Simulation summary

1. monoclinic Ca₂MnNi₂ [C2/m, no. 12]: PBEsol+DMFT maximum PM-phase persistent d-shell moment 3.432 μB, largest instantaneous d-shell magnetic moment 3.567 μB
2. orthorhombic CsTaO₃ [Cmmm, no. 65]: PBEsol enthalpy of formation -2.54 eV per atom
3. tetragonal ScTiCu₄ZnAl [P4/mmm, no. 123]: HISS near-Fermi-level density of states (DOS, window half-width ≈ 0.2 eV) 0.248 states/eV per atom
4. LiLa2TaS4O2 [P1]: r2SCAN hole effective mass mh* harmonically averaged over directions 0.818 m_e
5. tetragonal CdZn₂S₃ [I4̄m2, no. 119], +2.25% (001) biaxial strain: r2SCAN electron effective mass 0.18 m_e
6. monoclinic MgBeSe₂ [Cm, no. 8]: PBEsol lowest q = 0 optical phonon frequency ν_opt (minus sign if imaginary) 55.26 cm⁻¹
7. Ga2Al2PSb3 [Pmm2], on the lattice of Ga2Al2PAs3: HISS theoretical band gap 0.98 eV
8. rhombohedral TaV₅C₃ [R3, no. 146]: r2SCAN near-Fermi-level density of states (DOS, window half-width ≈ 0.2 eV) 0.381 states/eV per atom